{"compound": "amorphous InZnO_x (In/Zn = 1/3)", "system": "In atom (bonded to 4 O and 1 H; to 5 O without the defect; 1.83 Å from the defect) at an O vacancy holding one H (charge +1; as H on metal; the missing O was bonded to 1 In and 3 Zn; nearest metals In at 1.8 Å, Zn at 2.1 Å, Zn at 2.2 Å, Zn at 2.2 Å and In at 3.3 Å)", "method": "r2SCAN meta-GGA", "remark": "such values missed their lab check, which had only other elements; a learned potential made the glass", "indium-115 quadrupolar coupling C_Q [MHz]": 174, "quadrupole asymmetry parameter η": 0.55}
{"compound": "In-Ga-Zn oxide (amorphous, 5:1:3 metal atomic ratio)", "system": "In atom (bonded to 6 O; 3.01 Å from the defect) at an O vacancy with one H 3.7 Å away (charge +1; as H on metal; the missing O was bonded to 3 In and 1 Zn; the metals nearest to the vacant site are Zn at 1.6 Å, In at 2.1 Å, In at 2.6 Å, Zn at 3.0 Å and In at 3.0 Å)", "method": "LAK on r2SCAN geometries", "remark": "such values missed their lab check, which had only other elements; a learned potential made the glass", "indium-115 quadrupolar coupling C_Q [MHz]": 187}
{"compound": "amorphous In-Ga-Zn oxide (In:Ga:Zn = 2:1:1)", "system": "In atom (bonded to 6 O at 2.10 to 2.32 Å), defect-free, quenched sample 8", "method": "r2SCAN meta-GGA", "remark": "such values missed their lab check, which had only other elements; a learned potential made the glass", "indium-115 quadrupolar coupling C_Q [MHz]": 53, "quadrupole asymmetry parameter η": 0.48}
{"compound": "amorphous In-Ga-Zn oxide (In:Ga:Zn = 2:1:2)", "system": "In atom (bonded to 5 O; 3.99 Å from the defect) at an O vacancy (charge +2; the missing O was bonded to 1 In and 3 Zn; nearest metals Zn at 1.9 Å, Zn at 2.4 Å, Zn at 2.4 Å, In at 2.6 Å and Zn at 3.1 Å)", "method": "LAK on r2SCAN geometries", "remark": "such values missed their lab check, which had only other elements; a learned potential made the glass", "indium-115 quadrupolar coupling C_Q [MHz]": 369}
{"compound": "In-Ga-Zn oxide (amorphous, 10:1:1 metal atomic ratio)", "system": "In atom (bonded to 6 O; 3.05 Å from the defect) at interstitial H (charge -1; as a hydroxyl; nearest metals In at 2.7 Å, In at 2.8 Å, In at 2.8 Å, In at 3.0 Å and In at 3.0 Å)", "method": "HSE06 on r2SCAN geometries", "remark": "such values missed their lab check, which had only other elements; a learned potential made the glass; metals trap two of the electrons, and in HSE06 such forms are almost never as stable as charge +1; includes a lasting rearrangement of the glass", "indium-115 quadrupolar coupling C_Q [MHz]": -315}
{"compound": "amorphous In-Zn oxide (In:Zn = 5:1)", "system": "In atom (bonded to 5 O at 2.11 to 2.21 Å), defect-free, quenched sample 7", "method": "r2SCAN meta-GGA", "remark": "such values missed their lab check, which had only other elements; a learned potential made the glass", "indium-115 quadrupolar coupling C_Q [MHz]": -129, "quadrupole asymmetry parameter η": 0.77}
{"compound": "non-crystalline In₂O₃", "system": "In atom (bonded to 5 O at 2.10 to 2.22 Å), defect-free, quenched sample 6", "method": "r2SCAN meta-GGA", "remark": "such values missed their lab check, which had only other elements; a learned potential made the glass", "indium-115 quadrupolar coupling C_Q [MHz]": 286, "quadrupole asymmetry parameter η": 0.26}
{"compound": "amorphous In-Ga-Zn oxide (In:Ga:Zn = 3:2:1)", "system": "In atom (bonded to 4 O; 3.36 Å from the defect) at an O vacancy (charge 0; the missing O was bonded to 2 In, 1 Ga and 1 Zn; nearest metals In at 1.7 Å, Ga at 1.8 Å, Zn at 2.2 Å, In at 2.4 Å and In at 3.4 Å)", "method": "r2SCAN meta-GGA", "remark": "such values missed their lab check, which had only other elements; a learned potential made the glass; the sign means little, as η is near 1", "indium-115 quadrupolar coupling C_Q [MHz]": -238, "quadrupole asymmetry parameter η": 0.94}
{"compound": "amorphous In-Ga oxide (In:Ga = 3:1)", "system": "In atom (neighbours O at 2.09, 2.09, 2.15, 2.17 and 2.19 Å; H at 1.92 Å; nearest metal In at 3.02 Å; 1.92 Å from the defect) at interstitial H (charge -1; as H on metal; nearest metals In at 1.9 Å, In at 1.9 Å, In at 2.4 Å, In at 3.1 Å and In at 3.2 Å)", "method": "LAK on r2SCAN geometries", "remark": "such values missed their lab check, which had only other elements; a learned potential made the glass; usually not the lowest form at this charge", "indium-115 quadrupolar coupling C_Q [MHz]": -141, "quadrupole asymmetry parameter η": 0.54}
{"compound": "In-Ga-Zn oxide (amorphous, 3:1:1 metal atomic ratio)", "system": "In atom (bonded to 6 O; 3.92 Å from the defect) at an O vacancy (charge 0; the missing O was bonded to 3 In and 1 Zn; nearest metals In at 1.8 Å, In at 2.1 Å, Zn at 2.4 Å, In at 2.4 Å and Ga at 2.9 Å)", "method": "HSE06 on r2SCAN geometries", "remark": "such values missed their lab check, which had only other elements; a learned potential made the glass", "indium-115 quadrupolar coupling C_Q [MHz]": 115}
{"compound": "In-Ga-Zn oxide (amorphous, 1:2:1 metal atomic ratio)", "system": "In atom (bonded to 6 O; 3.07 Å from the defect) at an O vacancy with one H 3.5 Å away (charge -1; as H on metal; the missing O was bonded to 1 In and 2 Ga; the metals nearest to the vacant site are In at 1.5 Å, Ga at 1.7 Å, In at 2.6 Å, Ga at 2.9 Å and Ga at 3.2 Å)", "method": "HSE06 on r2SCAN geometries", "remark": "such values missed their lab check, which had only other elements; a learned potential made the glass; metals trap two of the electrons, and in HSE06 such forms are almost never as stable as charge +1", "indium-115 quadrupolar coupling C_Q [MHz]": 230}
{"compound": "amorphous In-Ga oxide (In:Ga = 2:1)", "system": "In atom (bonded to 4 O and 1 H; to 6 O without the defect; 2.00 Å from the defect) at interstitial H (charge -1; as H on metal; nearest metals In at 1.8 Å, In at 2.0 Å, Ga at 2.4 Å, Ga at 3.3 Å and Ga at 3.6 Å)", "method": "LAK on r2SCAN geometries", "remark": "such values missed their lab check, which had only other elements; a learned potential made the glass; usually not the lowest form at this charge", "indium-115 quadrupolar coupling C_Q [MHz]": -302}